First-principles data

| crystal | space group | functional | mean E_vac for a set of vacancies [eV] |
|---|---|---|---|
| ScHfSi | #129 | DFT (r2SCAN) | 2.29 |